Calculations on cubic ScZrGa4 in F-43m with PBEsol yield an electronic density of states near the Fermi level (within about 0.4 eV) of 0.410 states/eV per atom. With r2SCAN+SOC, we obtain for monoclinic ordered Ta0.6Nb0.4W in P2/m (remark: doubtful: it includes the strain energy of another functional's geometry) a formation energy of -0.1 eV atom⁻¹. With SevenNet-l3i5 (machine-learned potential), we obtain for tetragonal LaRhSiN in P4/nmm a formation energy of -1.2 eV atom⁻¹. Calculations on Rb at the Cs position in tetragonal Cs2PdCl4 in P4/mmm (with 12.5% rubidium) with HSE06 yield an a-axis length of 7.575 Å, a unit cell dimension c of 4.660 Å, a mean dopant-site bond length (CN = 8) of 3.482 Å and a relative change in volume per atom of -1.520 %. Calculations on TiNb2Si2 in P4/mbm with rev-vdW-DF2 yield an electronic density of states near the Fermi level (within about 0.4 eV) of 0.388 states/eV per atom. Calculations on the (0 0 1) surface plane of monoclinic MgAg3ZnGa in P21/m (thickness t = 8.9 Å) with HISS yield a theoretical E_gap of 0.0 eV. Calculations on Ga at the Sn position (4-fold site) in rhombohedral Au2AgSn4 in R-3m (with 25% gallium) with r2SCAN yield an a-axis length of 4.423 Å, a unit cell dimension c of 28.14 Å, a mean dopant-site bond length (CN = 4) of 2.733 Å and a relative change in volume per atom of -5.551 %. With HSE06, we obtain for a neutral missing Zn atom in tetragonal BeZnTe2 in P-4m2 (32-atom supercell) (remark: doubtful: a hybrid seldom loses a moment, so this one has probably kept a false state from its start) a theoretical largest energy gap near the Fermi level of 2.374 eV, a theoretical E_gap (HOMO-LUMO) of 0.000 eV, a total spin moment m_s of the cell of 0.000 μ_B and a maximum spin magnetic moment on a single atom of 0.000 μ_B. With r2SCAN, we obtain for tetragonal ordered Sn0.5Ge0.5 in P-4m2 an a-axis length of 4.330 Å and a unit cell dimension c of 12.33 Å. Calculations on ThGe in Fm-3m with TASK yield an electronic density of states near the Fermi level (within about 0.4 eV) of 0.237 states/eV per atom. With OFR2, we obtain for Bi at the Pb position (site 1 of 5) in monoclinic Pb5Sn2S5Se2 in Cm (1 of 15 replaced) (remark: doubtful: it includes the strain energy of another functional's geometry) an energy of substitution of 1.1 eV. Calculations on a (100)-oriented film of HfAu4Ga (~7 Å slab cut parallel to {110} of the tetragonal parent structure, with Ni occupying the outermost Au sites) with HSE06 (remark: doubtful) yield an electronic density of states near the Fermi level (within about 0.2 eV) of 0.487 states/eV per atom. Calculations on the (110) surface of MgHfPtPd in F-43m (4.6 Å film) with r2SCAN yield a surface energy γ of 1.5 J/m2. With r2SCAN+rVV10, we obtain for a 2D sheet of trigonal PbClI in P3m1 (3-layer) (remark: doubtful) an electron affinity χ of 3.7 eV. Calculations on the (001) surface of Nb6Mo5Mn in Immm (13.4 Å film) with r2SCAN yield a surface energy γ of 2.8 J/m2. With LDA, we obtain for the neutral P self-interstitial in monoclinic In5AlP6 in C2 (36-atom supercell) a total spin moment m_s of the cell of 0.972 μ_B and a maximum spin magnetic moment on a single atom of 0.489 μ_B. With HSE06, we obtain for the (110) surface of ZrRuCoGa in F-43m (6.5 Å film) a theoretical E_gap of 0.0 eV. With HSE06, we obtain for the (10-11) surface plane of rhombohedral YScO3 in R-3 (thickness t = 13.6 Å) an electron affinity χ of 1.2 eV. Calculations on the (1 0 0) surface plane of tetragonal Rb2NiBr5 in I4mm (thickness t = 7.4 Å) with HISS yield a maximum spin magnetic moment on a single atom of 1.274 μ_B. With PBEsol+DMFT, we obtain for W at the Cr position in tetragonal CrMnRh4Al2 in P4/mmm (1 of 4 replaced) a largest long-lived d-shell local moment in the paramagnetic state of 3.942 μ_B and a largest instantaneous d-shell magnetic moment of 4.049 μ_B. With r2SCAN+rVV10+SOC, we obtain for Cu at the Nb position in cubic Nb3Ir in Pm-3n (1 of 24 replaced) (remark: doubtful: it includes the strain energy of another functional's geometry) an energy of substitution of 1.4 eV. Calculations on the (1 0 1) surface plane of tetragonal Ca4AuZn in P4/mmm (thickness t = 10.5 Å) with r2SCAN yield an electronic density of states near the Fermi level (within about 0.2 eV) of 0.926 states/eV per atom. Calculations on In at the Mg position in tetragonal Mg2YPt9 in P4/mmm (1 of 4 replaced) with r2SCAN+SOC (remark: doubtful: it includes the strain energy of another functional's geometry) yield an energy of substitution of 0.7 eV. With PBEsol, we obtain for rhombohedral Ba2Au6ZnGa in R-3m a B_0 of 74 GPa. Calculations on monoclinic InAlBAs3 in Pm with HSE06 yield a formation energy of -0.1 eV atom⁻¹. Calculations on the (0 0 1) surface plane of monoclinic CsAuSe2S in C2/c (thickness t = 14.1 Å) with sX-LDA yield an electron affinity χ of 3.3 eV. With PET-MAD-S 1.6 (machine-learned potential), we obtain for a neutral missing Pd atom (site 1 of 2) in orthorhombic Ti2WPd3Ge3 in Amm2 (36-atom supercell, referenced to the pure elements) a defect formation energy of 1.3 eV. Calculations on orthorhombic Ti3Pd2PtGe2Si in Amm2 with HSE12s (remark: doubtful: the average over energy may be far from the value at the Fermi level itself, and can even change the other way) yield an electronic density of states near the Fermi level (within about 0.4 eV) of 0.400 states/eV per atom. With mBJ, we obtain for Zn at the Ge position (site 1 of 2) in orthorhombic GeS2 in Fdd2 (1 of 12 replaced) a theoretical largest energy gap near the Fermi level of 2.641 eV and a theoretical E_gap (HOMO-LUMO) of 2.641 eV. In the lab, undoped GeS2 (phase not stated) shows a band gap of 3.4 eV. Calculations on triclinic Al3Sc6In2GaN12 in P-1 with r2SCAN+rVV10 yield a hole effective mass m_h* harmonically averaged over directions of 0.708 m_0. Calculations on orthorhombic H4Hg2N2BrCl in Pmm2 with DD-RSH-CAM yield a theoretical E_gap of 4.6 eV. With PBEsol, we obtain for the (010) surface of FeCoPt2 in Cm (4.0 Å film) a net magnetization of 1.5 μB/atom.